Simulation summary

Q: What does PBEsol give for CeCu₂SiGe in I4mm, tetragonal (-0.8% equibiaxial strain in (100))?
A: The lattice constant c is 9.760 Å, the density is 7.585 g/cm³, the mean distance to the nearest neighbour is 2.506 Å, the shortest distance from Cu to its first shell of neighbours is 2.340 Å, the longest distance from Cu to its first shell of neighbours is 2.426 Å and the strain normal to the (100) plane is 0.516 %.

Task: estimate the GFN1-xTB (tight binding) result for Al₂PAs in R3m, rhombohedral (+1% (0001) biaxial strain, out-of-plane dimension fixed).
Answer: energy relative to the unstrained cell 2.185 meV/atom and mean in-plane stress, positive in tension 1.585 GPa

Q: What does r²SCAN+D3(BJ) give for β-germanium nitride in P6₃/m, hexagonal (+1% equibiaxial strain in (0001))?
A: The volume is 12.4 Å³ per atom.

Q: What does LDA give for a 2D slab of aluminum chloride?
A: The lowest optical phonon at the zone centre (negative if imaginary) is 112.7 cm⁻¹.

Task: estimate the PBEsol result for AuCd-type MoIr.
Answer: density of states within about 0.2 eV of the Fermi level 0.661 states/eV per atom, mean Fermi velocity 5.543 10⁵ m/s, Drude plasma energy (mean over directions) 6.948 eV and resistivity times mean free path, ρλ (mean over directions) 6.709 10⁻¹⁶ Ω m²

Q: What does r2SCAN give for Hg₄TeSeS₂ in Cm, monoclinic?
A: The volume is 29.2 Å³ per atom.

Task: estimate the PBEsol result for the magnesium cadmium zinc sulfide MgCdZn₂S₄ in Cm, monoclinic.
Answer: hole mass (harmonic mean over directions) 0.524 m_e

Q: What does HSE06@PBE give for Ga₄Al₄P₇Sb in Pm, monoclinic?
A: The theoretical band gap is 1.16 eV.

Task: estimate the PBEsol result for CuAl2CGe in P3m1.
Answer: theoretical band gap 0.00 eV

Task: estimate the PET-MAD-S 1.6 (machine-learned potential) result for NaLiBr2 in P4/mmm.
Answer: shear modulus (Hill average) 14.79 GPa, Young's modulus (Hill average) 36.90 GPa, elastic constant C11 42.94 GPa, elastic constant C12 17.51 GPa, elastic constant C13 12.18 GPa and elastic constant C33 49.52 GPa

Task: estimate the MACE-MPA-0 (machine-learned potential) result for InSnTe2 in P4/mmm (-1% biaxial strain in the (001) plane).
Answer: energy relative to the unstrained cell 1.757 meV/atom and mean in-plane stress, positive in tension -0.903 GPa

Task: estimate the GFN1-xTB (tight binding) result for Ga₄P₂AsSb in Cm, monoclinic.
Answer: elastic Debye temperature 298.8 K